MS-PBEl gives the point defect Pt$_{Al}$ (q = 0) in Al$_{3}$Cu$_{2}$PtZr$_{3}$ (space group #157) (relative to the pure elements, supercell of 27 atoms) (remark: doubtful: it includes the strain energy of another functional's geometry) an E$_{f}$ of 0.0 eV.
PET-OMAD-S (machine-learned potential) predicts that GaK$_{2}$LiP$_{2}$ (space group #72) has a K$_{0}$ of 28 GPa.
DFT (PBEsol) predicts that FeScZn$_{4}$ (space group #216) has a density of states within about 0.4 eV of the Fermi energy of 0.560 states/eV per atom, a spin polarisation in the vicinity of the Fermi level of -86.01 % and a maximum site-projected spin moment of 1.712 μB.
DFT (PBEsol) gives the (010) surface of Ag$_{3}$Pt (space group #12) (thickness t = 8.5 Å) a work function Φ of 4.6 eV.
DFT (PBEsol) predicts that the (110) surface of CoCuNi$_{2}$ (space group #123) (thickness t = 3.5 Å) has a mean NN distance of 2.359 Å, a slab thickness d between the centres of the outermost atoms of 1.750 Å and a minimum nearest-neighbour distance of 2.322 Å.
rev-vdW-DF2 predicts that the point defect Ca$_{La}$ in LaPPd (space group #194) (1 in every 8 substituted) (remark: doubtful) has a density of states within about 0.4 eV of the Fermi energy of 0.235 states/eV per atom.
r²SCAN+D3(BJ)-ATM predicts that Bi substituting for Ge in Cu2GeS3 (space group Imm2) (1 in 5) (remark: doubtful: it includes the strain energy of another functional's geometry) has a ΔE$_{sub}$ of 0.7 eV.
DFT (PBEsol) gives the point defect V$_{Al}$ (q = 0) (site 4 of 4) in Al$_{8}$CaMg$_{3}$ (space group #156) (36-site supercell) a density of states within about 0.4 eV of the Fermi energy of 0.446 states/eV per atom.
r2SCAN meta-GGA gives the point defect Sr$_{K}$ in As$_{2}$K$_{2}$OSc$_{2}$ (space group #139) (1 in every 10 substituted) a ΔE$_{sub}$ of -1.2 eV.
r2SCAN meta-GGA predicts that the (110) surface of Cu$_{2}$MgSc (space group #225) (thickness t = 6.7 Å) has a mean NN distance of 2.661 Å, a slab thickness d between the centres of the outermost atoms of 4.463 Å and a minimum nearest-neighbour distance of 2.598 Å.
DFT (PBEsol) gives GeIrSe (space group #4) a cell volume per atom of 18 A^3/atom.
HSE06 hybrid DFT predicts that the (11$\bar{2}$0) surface of Co$_{4}$FeNi (space group #156) (thickness t = 6.1 Å) (remark: doubtful: the run may have ended in a false, metastable or unconverged electronic or spin state) has a maximum site-projected spin moment of 3.325 μB.